First-principles data

Q: What does HSE06 hybrid DFT give for the phosphorus–vacancy complex (P_Te–V_Zn) in zinc telluride (ZnTe) (space group F4̄3m) (remark: P_Te–v_Zn can rearrange into a lower defect)?
A: The transition level above valence band (-1/-2) is 0.65 eV, the transition level below conduction band (-1/-2) is 1.59 eV, the transition level above valence band (-2/-3) is 1.66 eV and the transition level below conduction band (-2/-3) is 0.57 eV.

Q: What does r²SCAN with HSE06 band edges give for fluorine at the sulfur position in AlCuGeS₄ (space group I4̄)?
A: The emission width at 300 K (hole capture at charge -1) is 0.35 eV.

Task: estimate the r2SCAN meta-GGA result for a (010)-oriented MnPt₅ surface (space group C2/m) (top layer MnPt, then 2 Pt and, on the other side, top layer 2 Pt, then 2 Pt).
Answer: mean surface energy 2.00 J/m² and mean tensile surface stress averaged over directions 1.1 N/m

Task: estimate the HSE06 hybrid DFT result for a random solid solution of SrW₀.₆₅Mo₀.₃₅O₄ (space group I4₁/a).
Answer: theoretical band gap with spin-orbit coupling 5.42 eV and theoretical gap bowing 1.52 eV